Simulation summary

| Compound | Symmetry | Functional | Remark | Energy of mixing from Mg2Pt5P2 and Mg2Pt5As2 in the P4/mmm structure [meV/atom] |
|---|---|---|---|---|
| Mg2Pt5AsP | P4mm | MS-B86bl | doubtful: the cell and its end members may not have kept one structure | 4.538 |